First-principles data

We ran r2SCAN+rVV10 on the reaction Sn-O + NH3 → Sn-NH2 + H-O of one molecule with one Sn-O bond in amorphous ZnSnO3 (at one 2.03 Å bond picked as typical, with the attacked Sn bonded to 6 O, and the leaving O to 1 Zn and 2 Sn at angles of 106° and 128° to the bond, at the transition state) (remark: a learned potential made the glass; other bonds change too; a higher saddle may lie on the way) and found that its net atomic charge on the attacked Sn (Bader) is 2.48 e, its net Bader charge on the departing O is -1.32 e, its q_Bader(N of the molecule) is -1.39 e and its atoms-in-molecules (AIM) net charge of the transferred hydrogen is 0.63 e.